According to transition-state theory on rev-vdW-DF2//r²SCAN+rVV10, the reaction Hf(NMe2)4 → C8H23HfN4* + H* (by C-H scission; Hf(NMe2)4 = tetrakis(dimethylamido)hafnium) at a full inhibitor layer of 2,2,6,6-tetramethyl-3,5-heptanedione (enol) (bound by Hthd → C11H19O2* + ½ H2; 1.3 per nm²), less one molecule per cell, on pristine Cu(111) (1.48 nm² supercell, gas pressure 10 Pa) (remark: not checked against measurements; assumes that the H is carried off; with estimated vibrations) has a log10 of net reaction events per site per second at 150 °C, disregarding competing reactions of 0.0, a log10 of net reaction events per site per second at 250 °C, disregarding competing reactions of -1.1 and a log10 of net reaction events per site per second at 350 °C, disregarding competing reactions of -1.7.